{"compound": "tetragonal (P42/nmc) Hf0.5Zr0.5O2 with Mg on 9.38% of the cation sites and compensating vacancies on 4.69% of the O sites", "system": "stress-free, one quasi-random Zr15Hf14Mg3O61 cell", "method": "hybrid DFT (HSE06)", "remark": "not checked against measurements", "shortest edge of the pseudocubic cell [Å]": 5.064, "middle edge of the pseudocubic cell [Å]": 5.065, "longest edge of the pseudocubic cell [Å]": 5.121}
{"compound": "tetragonal (P42/nmc) Hf0.5Zr0.5O2 with Sc on 12.5% of the cation sites and Nb on 12.5% of the cation sites", "system": "stress-free, one quasi-random Hf12Zr12Sc4Nb4O64 cell", "method": "DFT-PBEsol", "remark": "not checked against measurements", "shortest edge of the pseudocubic cell [Å]": 5.040, "middle edge of the pseudocubic cell [Å]": 5.053, "longest edge of the pseudocubic cell [Å]": 5.168}
{"compound": "ZrO2:Sr (3.12 cat%) in the monoclinic P21/c phase with compensating V_O on 1.56% of sites", "system": "+1% biaxial strain relative to the polar phase's (111) plane, lowest-energy orientation for this phase, one Zr31SrO63 SQS cell", "method": "DFT-PBEsol", "remark": "not checked against measurements", "shortest edge of the pseudocubic cell [Å]": 4.950, "middle edge of the pseudocubic cell [Å]": 5.111, "longest edge of the pseudocubic cell [Å]": 5.319}
{"compound": "12.5 cat.% La-doped tetragonal (P42/nmc) ZrO2 with charge-compensating vacancies on 3.12% of the oxygen sites and the dopants filling consecutive cation planes perpendicular to the c axis of the polar phase", "system": "unstrained Zr28La4O62 supercell", "method": "DFT (r2SCAN)", "remark": "not checked against measurements; the tetragonal cell is distorted, and is tetragonal only on average", "shortest edge of the pseudocubic cell [Å]": 5.164, "middle edge of the pseudocubic cell [Å]": 5.217, "longest edge of the pseudocubic cell [Å]": 5.224}
{"compound": "Sc-doped tetragonal (P42/nmc) HfO2 with Sc on 6.25% of cation sites and compensating vacancies on 1.56% of O sites", "system": "-3% biaxial strain relative to the polar phase's (001) plane, lowest-energy orientation for this phase, one Hf30Sc2O63 SQS cell", "method": "DFT-PBEsol", "remark": "not checked against measurements", "shortest edge of the pseudocubic cell [Å]": 4.867, "middle edge of the pseudocubic cell [Å]": 5.064, "longest edge of the pseudocubic cell [Å]": 5.191}
{"compound": "tetragonal (P42/nmc) ZrO2 with Y on 6.25% of the cation sites and compensating vacancies on 1.56% of the O sites, with the dopants filling adjacent cation planes in turn, normal to the polar phase's b axis", "system": "stress-free, Zr30Y2O63 cell", "method": "DFT (LDA)", "shortest edge of the pseudocubic cell [Å]": 5.048, "middle edge of the pseudocubic cell [Å]": 5.050, "longest edge of the pseudocubic cell [Å]": 5.100}
{"compound": "Gd-doped tetragonal (P42/nmc) HfO2 with Gd on 12.5% of cation sites and compensating vacancies on 3.12% of O sites", "system": "+2% biaxial strain relative to the polar phase's (001) plane, lowest-energy orientation for this phase, one Hf28Gd4O62 SQS cell", "method": "DFT (r2SCAN)", "remark": "not checked against measurements; the tetragonal cell is distorted, and is tetragonal only on average", "shortest edge of the pseudocubic cell [Å]": 5.100, "middle edge of the pseudocubic cell [Å]": 5.179, "longest edge of the pseudocubic cell [Å]": 5.379}
{"compound": "HfO2:La (6.25 cat%) in the monoclinic P21/c phase with compensating V_O on 1.56% of sites", "system": "+2% biaxial strain relative to the polar phase's (001) plane, lowest-energy orientation for this phase, one Hf30La2O63 SQS cell", "method": "DFT-PBEsol", "remark": "not checked against measurements", "shortest edge of the pseudocubic cell [Å]": 5.145, "middle edge of the pseudocubic cell [Å]": 5.147, "longest edge of the pseudocubic cell [Å]": 5.364}